TiZnGa in P-6m2, no. 187, (11-20) facet, 8.4 Å slab / DFT (PBEsol) / surface energy γ: 1.63 J/m²
InTeS2 in R-3m, no. 166, (10-10) facet, 10.9 Å slab / r²SCAN+D3(BJ) / D(E) averaged from about 0.2 eV below to about 0.2 eV above EF: 0.158 states/eV per atom
LaAuCuGa2 in P4/nmm, (110) surface, 6.5 Å film / DFT (PBEsol) / surface energy γ: 1.26 J/m²
Mg2Ag2In in P4/mbm / BLYP / theoretical E_gap: 0.00 eV
NaScBi2O6 in R3, no. 146 / DSH / theoretical energy gap between occupied and unoccupied states: 2.294 eV
La6As2SeS3 in C2/m, no. 12, Vac_S^{0} defect (site 1 of 2), 36-atom simulation cell, with respect to the elemental phases / MS-PBEl (remark: doubtful: it includes the strain energy of another functional's geometry) / defect formation energy: 4.80 eV
NaH (sodium hydride) in Fm-3m, no. 225 / CHGNet 0.3.0 (machine-learned potential) / polycrystalline longitudinal elastic wave velocity vl: 5.809 km/s / speed of sound (shear waves, polycrystal): 2.838 km/s / ΘD (elastic): 393.3 K
double perovskite Sc2MnNiO6 / DFT (PBEsol) (remark: not the ground state) / theoretical largest eigenvalue gap in the neighborhood of the Fermi level: 0.422 eV / theoretical energy gap between occupied and unoccupied states: 0.422 eV
Sn3Si2C in Cm, no. 8 / PET-OMAD-S (machine-learned potential) / V/N: 21.1 Å³ per atom
GaAl7N4P4 in Cm, no. 8, Ga_Al^{0} defect (site 1 of 7), 48-atom simulation cell, with respect to the elemental phases / PET-OMat-S (machine-learned potential) / defect formation energy: 1.48 eV
Sc2WRh9 in P4/mmm, no. 123, Mo_W defect, 1 out of 4 / DFT (r2SCAN) / cell parameter a: 3.868 angstrom / c lattice constant: 11.67 angstrom / ⟨d⟩ from the doped site to its 12 NNs: 2.693 angstrom / lattice volume change on a per-atom basis: -0.032 %
Hf3S2SeTe3 in Cm, no. 8, Ta_Hf defect (next to 2 S, 1 Se and 3 Te), 1 out of 9 / rVV10 / D(E) averaged from about 0.4 eV below to about 0.4 eV above EF: 0.300 states/eV per atom
zinc-blende CdS in F-43m, Ti substituting for Cd, 1 in 16 / DFT (r2SCAN) / cell parameter a: 5.874 angstrom / ⟨d⟩ from the doped site to its 4 NNs: 2.459 angstrom / lattice volume change on a per-atom basis: -0.458 %
L12 Fe3Pt in Pm-3m, no. 221, Cu_Fe defect, 1 out of 24 / DFT (LDA) (remark: doubtful: it includes the strain energy of another functional's geometry) / energy of substitution: -0.08 eV
CoAg3Al3 in R3m, no. 160 / EAM (force field) / c44: 31.31 GPa / ν_VRH: 0.351 / polycrystalline longitudinal elastic wave velocity vl: 4.803 km/s / speed of sound (shear waves, polycrystal): 2.303 km/s / ΘD (elastic): 306.2 K
TiAlN in I-4m2, no. 119, Zr_Ti defect, 1 out of 10 / r²SCAN+rVV10 (remark: doubtful: it includes the strain energy of another functional's geometry) / energy of substitution: 0.16 eV